## amorphous oxide of In and Ga in the atomic ratio 1:5, Ga atom (bonded to 4 O; 1.72 Å from the defect) at an O vacancy (charge +2; the missing O was bonded to 3 Ga; nearest metals Ga at 1.7 Å, Ga at 2.1 Å, Ga at 2.2 Å, Ga at 2.4 Å and Ga at 3.2 Å)
r2SCAN meta-GGA results
remark: not checked against measurements; a learned potential made the glass; without the cell's charged background, about 0.2 eV higher per unit of positive charge; with the core hole its sign may differ
initial-state ΔBE(Ga 1s) vs. the Ga mean in the defect-free film: 0.16 eV
initial-state Ga 1s core-level binding energy shift relative to the same atom in the defect-free structure: 0.06 eV

## amorphous indium gallium zinc oxide with an atomic ratio of In:Ga:Zn = 1:1:2, Ga atom (bonded to 4 O; 3.64 Å from the defect) at interstitial H (charge +1; as a hydroxyl; nearest metals In at 2.5 Å, Zn at 2.5 Å, In at 2.7 Å, In at 2.7 Å and Zn at 2.7 Å)
r2SCAN meta-GGA results
remark: not checked against measurements; a learned potential made the glass; without the cell's charged background, about 0.2 eV higher per unit of positive charge; with the core hole its sign may differ
initial-state ΔBE(Ga 1s) vs. the Ga mean in the defect-free film: 0.06 eV
initial-state Ga 1s core-level binding energy shift relative to the same atom in the defect-free structure: 0.06 eV

## amorphous Ga2O3, Ga atom (bonded to 5 O; 2.62 Å from the defect) at interstitial H (charge +1; as a hydroxyl; nearest metals Ga at 2.5 Å, Ga at 2.6 Å, Ga at 2.6 Å, Ga at 3.2 Å and Ga at 3.3 Å)
r2SCAN meta-GGA results
remark: not checked against measurements; a learned potential made the glass; without the cell's charged background, about 0.2 eV higher per unit of positive charge; with the core hole its sign may differ
initial-state ΔBE(Ga 1s) vs. the Ga mean in the defect-free film: 0.10 eV
initial-state Ga 1s core-level binding energy shift relative to the same atom in the defect-free structure: -0.07 eV

## amorphous InGaZnO4 with a low mass density of 4.75 g cm⁻³, Ga atom (bonded to 4 O; 3.49 Å from the defect) at interstitial H (charge -1; as H on metal; nearest metals Ga at 1.5 Å, In at 3.0 Å, Ga at 3.2 Å, Ga at 3.4 Å and Ga at 3.5 Å)
r2SCAN meta-GGA results
remark: not checked against measurements; a learned potential made the glass; usually not the lowest form at this charge; without the cell's charged background, about 0.2 eV higher per unit of positive charge; with the core hole its sign may differ
initial-state ΔBE(Ga 1s) vs. the Ga mean in the defect-free film: -0.14 eV
initial-state Ga 1s core-level binding energy shift relative to the same atom in the defect-free structure: 0.03 eV

## amorphous In-Ga-Zn oxide (In:Ga:Zn = 1:3:6), Ga atom (bonded to 4 O; 3.58 Å from the defect) at an O vacancy holding two H (charge +2; as one H on metal and a hydroxyl; the missing O was bonded to 1 Ga and 3 Zn; nearest metals Ga at 1.8 Å, Zn at 2.1 Å, Zn at 2.3 Å, Zn at 2.8 Å and Zn at 3.3 Å)
r2SCAN meta-GGA results
remark: not checked against measurements; a learned potential made the glass; the structure isn't a minimum in HSE06; without the cell's charged background, about 0.2 eV higher per unit of positive charge; with the core hole its sign may differ
initial-state ΔBE(Ga 1s) vs. the Ga mean in the defect-free film: 0.20 eV
initial-state Ga 1s core-level binding energy shift relative to the same atom in the defect-free structure: 0.04 eV

## amorphous indium gallium zinc oxide with an atomic ratio of In:Ga:Zn = 2:1:1, Ga atom (bonded to 4 O; 2.33 Å from the defect) at an O vacancy holding two H (charge +2; as one H on metal and a hydroxyl; the missing O was bonded to 1 In, 1 Ga and 2 Zn; nearest metals In at 1.8 Å, Zn at 2.0 Å, Zn at 2.2 Å, Ga at 2.4 Å and Zn at 3.6 Å)
r2SCAN meta-GGA results
remark: not checked against measurements; a learned potential made the glass; without the cell's charged background, about 0.2 eV higher per unit of positive charge; with the core hole its sign may differ
initial-state ΔBE(Ga 1s) vs. the Ga mean in the defect-free film: 0.61 eV
initial-state Ga 1s core-level binding energy shift relative to the same atom in the defect-free structure: 0.37 eV

## amorphous indium gallium zinc oxide with an atomic ratio of In:Ga:Zn = 1:3:2, Ga atom (bonded to 4 O; 2.74 Å from the defect) at an O vacancy (charge 0; the missing O was bonded to 2 In and 1 Ga; nearest metals Ga at 1.6 Å, In at 1.7 Å, In at 2.2 Å, Zn at 2.7 Å and Ga at 2.7 Å)
r2SCAN meta-GGA results
remark: not checked against measurements; a learned potential made the glass; with the core hole its sign may differ
initial-state ΔBE(Ga 1s) vs. the Ga mean in the defect-free film: -0.18 eV
initial-state Ga 1s core-level binding energy shift relative to the same atom in the defect-free structure: -0.07 eV

## amorphous oxide of Ga and Zn in the atomic ratio 2:1, Ga atom (bonded to 4 O; 3.34 Å from the defect) at an O vacancy holding one H (charge -1; as H on metal; the missing O was bonded to 3 Ga; nearest metals Ga at 1.4 Å, Ga at 1.6 Å, Ga at 2.2 Å, Ga at 3.4 Å and Zn at 3.4 Å)
r2SCAN meta-GGA results
remark: not checked against measurements; a learned potential made the glass; metals trap two of the electrons, and in HSE06 such forms are almost never as stable as charge +1; without the cell's charged background, about 0.2 eV higher per unit of positive charge; with the core hole its sign may differ
initial-state ΔBE(Ga 1s) vs. the Ga mean in the defect-free film: 0.06 eV
initial-state Ga 1s core-level binding energy shift relative to the same atom in the defect-free structure: -0.19 eV

## amorphous indium gallium zinc oxide with an atomic ratio of In:Ga:Zn = 3:1:2, Ga atom (bonded to 5 O; 2.79 Å from the defect) at interstitial H (charge +1; as a hydroxyl; nearest metals Zn at 2.2 Å, Ga at 2.5 Å, Ga at 2.8 Å, Zn at 2.8 Å and In at 3.0 Å)
r2SCAN meta-GGA results
remark: not checked against measurements; a learned potential made the glass; without the cell's charged background, about 0.2 eV higher per unit of positive charge; with the core hole its sign may differ
initial-state ΔBE(Ga 1s) vs. the Ga mean in the defect-free film: -0.30 eV
initial-state Ga 1s core-level binding energy shift relative to the same atom in the defect-free structure: 0.03 eV

## amorphous Ga-Zn oxide (Ga:Zn = 1:5), Ga atom (bonded to 4 O; 3.18 Å from the defect) at an O vacancy holding two H (charge +2; as one H on metal and a hydroxyl; the missing O was bonded to 4 Zn; nearest metals Zn at 2.1 Å, Zn at 2.2 Å, Zn at 2.3 Å, Zn at 2.8 Å and Zn at 3.7 Å)
r2SCAN meta-GGA results
remark: not checked against measurements; a learned potential made the glass; without the cell's charged background, about 0.2 eV higher per unit of positive charge; with the core hole its sign may differ
initial-state ΔBE(Ga 1s) vs. the Ga mean in the defect-free film: 0.21 eV
initial-state Ga 1s core-level binding energy shift relative to the same atom in the defect-free structure: 0.22 eV

## amorphous indium gallium zinc oxide with an atomic ratio of In:Ga:Zn = 4:2:3, Ga atom (bonded to 4 O; 3.83 Å from the defect) at an O vacancy holding one H (charge +1; as H on metal; the missing O was bonded to 2 In and 2 Ga; nearest metals Ga at 1.8 Å, Ga at 2.1 Å, In at 2.5 Å, In at 2.5 Å and Zn at 3.2 Å)
r2SCAN meta-GGA results
remark: not checked against measurements; a learned potential made the glass; without the cell's charged background, about 0.2 eV higher per unit of positive charge; with the core hole its sign may differ
initial-state ΔBE(Ga 1s) vs. the Ga mean in the defect-free film: 0.03 eV
initial-state Ga 1s core-level binding energy shift relative to the same atom in the defect-free structure: 0.24 eV

## amorphous oxide of In and Ga in the atomic ratio 1:1, Ga atom (bonded to 5 O; 2.57 Å from the defect) at an O vacancy (charge +2; the missing O was bonded to 1 In and 2 Ga; nearest metals Ga at 2.3 Å, Ga at 2.3 Å, Ga at 2.6 Å, Ga at 2.8 Å and In at 3.1 Å)
r2SCAN meta-GGA results
remark: not checked against measurements; a learned potential made the glass; without the cell's charged background, about 0.2 eV higher per unit of positive charge; with the core hole its sign may differ
initial-state ΔBE(Ga 1s) vs. the Ga mean in the defect-free film: 0.21 eV
initial-state Ga 1s core-level binding energy shift relative to the same atom in the defect-free structure: 0.27 eV

## amorphous indium gallium zinc oxide with an atomic ratio of In:Ga:Zn = 3:1:1, Ga atom (bonded to 4 O and 1 H; to 4 O without the defect; 2.12 Å from the defect) at interstitial H (charge -1; as H on metal; nearest metals Ga at 1.6 Å, Ga at 2.1 Å, Ga at 3.1 Å, In at 3.2 Å and In at 3.2 Å)
r2SCAN meta-GGA results
remark: not checked against measurements; a learned potential made the glass; usually not the lowest form at this charge; without the cell's charged background, about 0.2 eV higher per unit of positive charge; with the core hole its sign may differ
initial-state ΔBE(Ga 1s) vs. the Ga mean in the defect-free film: -0.18 eV
initial-state Ga 1s core-level binding energy shift relative to the same atom in the defect-free structure: 0.05 eV

## amorphous oxide of Ga and Zn in the atomic ratio 5:1, Ga atom (bonded to 4 O; 3.30 Å from the defect) at an O vacancy holding one H (charge +1; as H on metal; the missing O was bonded to 2 Ga and 1 Zn; nearest metals Ga at 1.9 Å, Ga at 2.0 Å, Ga at 3.2 Å, Ga at 3.3 Å and Zn at 3.5 Å)
r2SCAN meta-GGA results
remark: not checked against measurements; a learned potential made the glass; without the cell's charged background, about 0.2 eV higher per unit of positive charge; with the core hole its sign may differ
initial-state ΔBE(Ga 1s) vs. the Ga mean in the defect-free film: 0.13 eV
initial-state Ga 1s core-level binding energy shift relative to the same atom in the defect-free structure: 0.05 eV

## amorphous oxide of In and Ga in the atomic ratio 1:2, Ga atom (bonded to 5 O; 2.04 Å from the defect) at an O vacancy (charge 0; the missing O was bonded to 1 In and 2 Ga; nearest metals Ga at 1.4 Å, Ga at 2.0 Å, In at 2.1 Å, Ga at 3.4 Å and Ga at 3.4 Å)
r2SCAN meta-GGA results
remark: not checked against measurements; a learned potential made the glass; with the core hole its sign may differ
initial-state ΔBE(Ga 1s) vs. the Ga mean in the defect-free film: 0.40 eV
initial-state Ga 1s core-level binding energy shift relative to the same atom in the defect-free structure: 0.06 eV

## amorphous In-Ga oxide (In:Ga = 3:1), Ga atom (bonded to 4 O; 3.73 Å from the defect) at an O vacancy (charge +2; the missing O was bonded to 2 In and 1 Ga; nearest metals In at 2.5 Å, In at 2.6 Å, Ga at 2.9 Å, Ga at 3.1 Å and In at 3.5 Å)
r2SCAN meta-GGA results
remark: not checked against measurements; a learned potential made the glass; without the cell's charged background, about 0.2 eV higher per unit of positive charge; with the core hole its sign may differ
initial-state ΔBE(Ga 1s) vs. the Ga mean in the defect-free film: -0.05 eV
initial-state Ga 1s core-level binding energy shift relative to the same atom in the defect-free structure: 0.03 eV

## amorphous indium gallium zinc oxide with an atomic ratio of In:Ga:Zn = 3:2:1, Ga atom (bonded to 4 O; 2.59 Å from the defect) at interstitial H (charge +1; as a hydroxyl; nearest metals In at 2.6 Å, Ga at 2.6 Å, In at 2.8 Å, In at 3.1 Å and In at 3.1 Å)
r2SCAN meta-GGA results
remark: not checked against measurements; a learned potential made the glass; includes a lasting rearrangement of the glass; without the cell's charged background, about 0.2 eV higher per unit of positive charge; with the core hole its sign may differ
initial-state ΔBE(Ga 1s) vs. the Ga mean in the defect-free film: 0.10 eV
initial-state Ga 1s core-level binding energy shift relative to the same atom in the defect-free structure: 0.04 eV

## amorphous indium gallium zinc oxide with an atomic ratio of In:Ga:Zn = 1:2:1, Ga atom (bonded to 4 O; 3.92 Å from the defect) at interstitial H (charge +1; as a hydroxyl; nearest metals Ga at 2.4 Å, In at 2.6 Å, In at 2.7 Å, In at 2.9 Å and In at 3.0 Å)
r2SCAN meta-GGA results
remark: not checked against measurements; a learned potential made the glass; without the cell's charged background, about 0.2 eV higher per unit of positive charge; with the core hole its sign may differ
initial-state ΔBE(Ga 1s) vs. the Ga mean in the defect-free film: -0.23 eV
initial-state Ga 1s core-level binding energy shift relative to the same atom in the defect-free structure: 0.00 eV

## amorphous oxide of In and Ga in the atomic ratio 2:1, Ga atom (bonded to 5 O; 2.51 Å from the defect) at interstitial H (charge +1; as a hydroxyl; nearest metals Ga at 2.5 Å, Ga at 2.6 Å, Ga at 2.6 Å, In at 2.8 Å and In at 2.9 Å)
r2SCAN meta-GGA results
remark: not checked against measurements; a learned potential made the glass; without the cell's charged background, about 0.2 eV higher per unit of positive charge; with the core hole its sign may differ
initial-state ΔBE(Ga 1s) vs. the Ga mean in the defect-free film: 0.31 eV
initial-state Ga 1s core-level binding energy shift relative to the same atom in the defect-free structure: 0.26 eV